Within HSE06, interstitial O near the interface of SiO2 on 4H-SiC(1-100) (0.1 Å into the amorphous SiO2 from interface 2, bonded to 3 Si at charge +2, bonded to 2 Si at charge -2) (remark: one site in one model; one charge is only metastable; its rebonding leaves an atom further out short of a bond; this method missed its lab check; includes rebonding) is found to have a vertical charge transition level (charge -1 to 0) above the valence-band maximum of 4H-SiC of 0.63 eV, a Franck-Condon relaxation energy in charge state 0 after the vertical transition from -1 of 2.79 eV and a configuration-coordinate difference ΔQ between the 0 and -1 charge states of 12.5 amu^½ Å.